First-principles data

The band of the antisymmetric In-C stretch of CH3 bonded to In (one mode per cell) at the reacting site after the step Hf-O-H* + InMe3 → Hf-O-InMe2* + CH4 (earlier: HfCl4 binds at O-H and loses Cl as HCl, then H2O replaces the grafted group's Cl with OH, releasing HCl (three times)) on low-cristobalite SiO2(101) (single-silanol coverage: 4.9 nm⁻²) (1.6 nm² cell) was studied in r2SCAN+rVV10 (remark: such values missed their lab check in r2SCAN+rVV10; the product may have lower forms), where its harmonic vibrational frequency equals 540 cm⁻¹ and its ν̃_harm with H replaced by ²H equals 495 cm⁻¹.